Simulation summary

Formula  System  Functional  Remark  Zirconium partial atomic charge (IAO scheme, ground state) [e]
amorphous ZrO$_{2}$/amorphous Al$_{2}$O$_{3}$ heterostructure  Zr atom (bonded to 6 O at 2.00 to 2.73 Å; 2.0 Å from the defect's centre; 0.5 Å into the amorphous ZrO2 from the interface) at an O vacancy (charge 0; 0.6 Å into the amorphous ZrO2 from the interface) in a stack  HSE06  one small model of the interface  1.38
o-Hf$_{0.5}$Zr$_{0.5}$O$_{2}$(100) on a-SiO$_{2}$  Zr atom (bonded to 7 O at 2.03 to 2.50 Å; 3.0 Å from the defect's centre; 3.6 Å into the orthorhombic Hf0.5Zr0.5O2 from the interface) at interstitial H (charge +1; 4.0 Å into the orthorhombic Hf0.5Zr0.5O2 from the interface) in a stack  HSE06  one small model of the interface; the alloy is an ordered stand-in  1.61